Calculated properties

Task: estimate the DFT-r2SCAN result for Ca2NF [R-3m].
Answer: in-plane (ab) electron effective mass 0.48 m₀ and m_e* along c 0.56 m₀

Q: What does r2SCAN+rVV10 give for Cs2NdTmSe4 [P2/m]?
A: The electron effective mass along b is 0.39 m₀, the effective electron mass at 6° to the a* axis is 0.49 m₀ and the electron effective mass at 6° from the c axis is 0.61 m₀.

Task: estimate the r2SCAN+rVV10 result for RbScSe4 [P4/nbm].
Answer: in-plane (ab) electron effective mass 0.46 m₀ and m_e* along c 5.5 m₀

Q: What does r2SCAN+rVV10 give for AgTcCl5 [P-1]?
A: The m_e* along [111] is 0.49 m₀.

Q: What does r2SCAN+U give for BaCoTaO5 [C2/c]?
A: The electron effective mass at 15° from [10−1] is 15 m₀, the electron effective mass along b is 21 m₀ and the electron effective mass at 10° from [101] is 32 m₀.

Task: estimate the r2SCAN+U result for BiMnO3 [P21/c].
Answer: electron effective mass along b 0.69 m₀, electron effective mass at 9° from [101] 1.1 m₀ and electron effective mass at 10° from [10−1] 2.7 m₀

Task: estimate the DFT-r2SCAN result for Pb2(BO3)Br [P321].
Answer: in-plane (ab) electron effective mass 1.0 m₀ and m_e* along c 0.69 m₀

Q: What does r2SCAN+U give for CaFeV(P2O7)2 [P1]?
A: The m_e* along a is 41 m₀.

Task: estimate the r2SCAN+U result for SrMn6O11 [Cmc21].
Answer: m_e* along a 1.9 m₀, electron effective mass along b 4.3 m₀ and m_e* along c 42 m₀

Q: What does DFT-r2SCAN give for ZnAlBS4 [I-4]?
A: The in-plane (ab) electron effective mass is 0.52 m₀ and the m_e* along c is 0.51 m₀.

Q: What does DFT-r2SCAN give for InTiSbO6 [P-31c]?
A: The in-plane (ab) electron effective mass is 0.59 m₀ and the m_e* along c is 2.2 m₀.

Q: What does DFT-r2SCAN give for RbAg2AsO4 [I-42m]?
A: The in-plane (ab) electron effective mass is 0.32 m₀ and the m_e* along c is 0.36 m₀.

Task: estimate the r2SCAN+rVV10 result for RbCdRuBr6 [C2].
Answer: electron effective mass at 28° from [101] 17 m₀ and electron effective mass at 16° from [10−1] 23 m₀

Task: estimate the DFT-r2SCAN result for KPaO2Se [P4mm].
Answer: in-plane (ab) electron effective mass 12 m₀ and m_e* along c 28 m₀

Task: estimate the r2SCAN+rVV10 result for C22H16F6O2S2 [P-1].
Answer: electron effective mass at 5° from [1−10] 1.2 m₀, electron effective mass at 13° from [110] 3.1 m₀ and electron effective mass at 6° from the normal to the ab plane 17 m₀

Task: estimate the r2SCAN+rVV10 result for C3H5N5 [P21/c].
Answer: electron effective mass along b 3.4 m₀ and m_e* along a 4.6 m₀

Task: estimate the r2SCAN+rVV10 result for C21H16O3 [P21].
Answer: electron effective mass along b 14 m₀ and effective electron mass at 3° to the a* axis 21 m₀

Task: estimate the r2SCAN+rVV10 result for RbKNa2Br4 [P2/m].
Answer: effective mass of electrons along the ab-plane normal 0.36 m₀, m_e* along a 0.36 m₀ and electron effective mass along b 0.37 m₀

Q: What does r2SCAN+U give for Fe2PdO5 [C2/c]?
A: The m_e* along c is 0.86 m₀, the electron effective mass along b is 1.1 m₀ and the electron effective mass perpendicular to the bc plane is 1.5 m₀.

Task: estimate the r2SCAN+U+rVV10 result for CsErMnBr6 [P312].
Answer: in-plane (ab) electron effective mass 2.6 m₀ and m_e* along c 9.3 m₀

Task: estimate the r2SCAN+rVV10 result for C5H4NI [Fdd2].
Answer: m_e* along c 0.70 m₀, m_e* along a 6.8 m₀ and electron effective mass along b 11 m₀

Task: estimate the r2SCAN+rVV10 result for GaPSe4 [C2221].
Answer: m_e* along a 0.51 m₀, m_e* along c 0.63 m₀ and electron effective mass along b 1.3 m₀

Task: estimate the DFT-r2SCAN result for RbCO2N4 [C2/c].
Answer: m_e* along [101] 2.4 m₀

Task: estimate the r2SCAN+rVV10 result for RbLiMgPo2 [I-4m2].
Answer: in-plane (ab) electron effective mass 0.17 m₀ and m_e* along c 0.16 m₀